| compound | case | theory | spin-up minus spin-down electron count in the atom's Voronoi cell [electrons] | Ns↑ − Ns↓ in the atom's PAW sphere [electrons] | p-orbital spin population in the atom's PAW sphere [electrons] |
|---|---|---|---|---|---|
| Si (silicon) | Au_Si-Al_Si, charge -1, spin 1/2, about Cs symmetry, nucleus: Si with 3 Si at 2.34 to 2.37 Å and 1 Al at 2.43 Å, 4.49 Å from the atom with the most spin, mean of 2 alike | HSE06 | 0.024 | 0.002 | 0.011 |